Calculated properties

We ran DFT-r2SCAN on frohbergite (iron ditelluride) and found that its incompressibility is 97 GPa.
When Co3Pd3GeSi2 (P-62m) is calculated with DFT-r2SCAN, the incompressibility is 174 GPa.
We ran DFT-r2SCAN on TiNbN₂ (R3̄m) and found that its incompressibility is 311 GPa.
We ran r2SCAN+rVV10 on strontium diiodide (P3̄m1) and found that its incompressibility is 12 GPa.
We ran DFT-r2SCAN on Mn4Ni4SbAs3 (P-43m) and found that its incompressibility is 124 GPa.
When Na₃MoO₄F (Pnma) is calculated with r2SCAN+rVV10, the incompressibility is 42 GPa.
When Y₂Rh₃AuCd₂ (P4̄m2) is calculated with r2SCAN+rVV10, the incompressibility is 129 GPa.
We ran DFT-r2SCAN on Mn₂Al₅ (P4/mbm) and found that its incompressibility is 103 GPa.
We ran r2SCAN+U on NaTlRhMo2O3(PO4)3 (Pmn21) and found that its incompressibility is 130 GPa.
When Al2WO6 (P-31m) is calculated with DFT-r2SCAN, the incompressibility is 270 GPa.
We ran r2SCAN+U on inverse spinel manganous ferrite (P4₁22) and found that its incompressibility is 183 GPa. Experiment gives MnFe2O4 (spinel, Fd-3m) a bulk modulus of 185 GPa.
When MnIrB (P6̄2m) is calculated with DFT-r2SCAN, the incompressibility is 235 GPa.
When HfTiMnNiSi₂ (P31m) is calculated with r2SCAN+rVV10, the incompressibility is 132 GPa.
We ran r2SCAN+rVV10 on SrSn₂ (P3̄m1) and found that its incompressibility is 40 GPa.
When AgCo₃Ru₄O₁₂ (Im3̄) is calculated with DFT-r2SCAN, the incompressibility is 238 GPa.
When Nb₄V₃Mn₁₁ (P4/mmm) is calculated with DFT-r2SCAN, the incompressibility is 110 GPa.
We ran r2SCAN+rVV10 on half-Heusler LiMgBi (F-43m) and found that its incompressibility is 36 GPa.
We ran r2SCAN+rVV10 on Sb4Te2S (R-3m) and found that its incompressibility is 31 GPa.
We ran r2SCAN+U on Cu₃MnRh₄O₉ (P6̄m2) and found that its incompressibility is 195 GPa.
When YFeRhGe2 (P4/nmm) is calculated with DFT-r2SCAN, the incompressibility is 125 GPa.
We ran r2SCAN+rVV10 on CaPbSnGeTe₄ (Pmmm) and found that its incompressibility is 46 GPa.
When rutile-type iron dioxide is calculated with DFT-r2SCAN, the incompressibility is 139 GPa.
We ran DFT-r2SCAN on MgB₆H₅ (Imma) and found that its incompressibility is 8 GPa.
We ran r2SCAN+U on MgCrF7 (Imma) and found that its incompressibility is 21 GPa.
We ran DFT-r2SCAN on TiNb4Te2S6 (P63/mmc) and found that its incompressibility is 77 GPa.
When Ba₃Sr₆La₆Al₆Re₄O₃₅ (Immm) is calculated with DFT-r2SCAN, the incompressibility is 166 GPa.
When Sr₄SnRuO₈ (P4/mmm) is calculated with DFT-r2SCAN, the incompressibility is 134 GPa.
When MgSi (P2₁/m) is calculated with DFT-r2SCAN, the incompressibility is 65 GPa.
We ran DFT-r2SCAN on V3BO (Cmcm) and found that its incompressibility is 213 GPa.
We ran DFT-r2SCAN on Ni₃BeSi₄ (R3̄m) and found that its incompressibility is 177 GPa.
We ran DFT-PBEsol on Mn₂B₅ (P6₃/mmc) and found that its incompressibility is 298 GPa.
We ran DFT-r2SCAN on MnPt2 (I41/amd) and found that its incompressibility is 206 GPa.